Computed values

clean RuAl(110), surface Ru atom (bonded to 6 Al and 4 Ru, and to Si of the adsorbate; 0.1 Å above the adsorbate-free surface's top heavy atom; one of 2 alike) beside reacted SiCl2 (split into ClSi (on Al and Ru) and Cl (on Al and Ru)), coverage 1.00 per nm²; PBEsol ΔSCF on r2SCAN+rVV10 geometries (remark: its lab check passed, but had no case like this; other products may be lower); core-level Ru 3d5/2 binding-energy shift (relative to the substrate's own line) 0.13 eV